First-principles data

- hafnium oxide (Pca21), magnesium–titanium defect pair (MgHf–TiHf), charge -1, spin 1/2, about C1 symmetry, nucleus: O with 1 Mg at 2.08 Å and 2 Hf at 2.24 to 2.25 Å, with the most spin: HSE (remark: this charge is never the stable one; the electron may be partly the host's own) principal ¹⁷O hyperfine value (smallest in size) 77.4 MHz, principal ¹⁷O hyperfine value (middle in size) 78.8 MHz, principal ¹⁷O hyperfine value (largest in size) -300 MHz, core-polarization part of the isotropic ¹⁷O hyperfine coupling 107 MHz
- β-Ga2O3 (C2/m), Au on Ga's site, charge +1, spin 1/2, on the Ga site with 6 O at a mean 2.00 Å, about C1 symmetry, nucleus: O with 2 Ga at 1.84 to 1.93 Å and 1 Au at 2.18 Å, 2.18 Å from the atom with the most spin: HSE principal ¹⁷O hyperfine value (smallest in size) -43.5 MHz, principal ¹⁷O hyperfine value (middle in size) -43.8 MHz, principal ¹⁷O hyperfine value (largest in size) -187 MHz, core-polarization part of the isotropic ¹⁷O hyperfine coupling 40.4 MHz